With DFT (r2SCAN), we obtain for Li2CuAuO4 (P-1) a magnetization M of 0.00 μB per atom. With DFT (PBE), we obtain for A15 Nb3Os (Pm-3n, no. 223) a magnetization M of 0.00 μB per atom.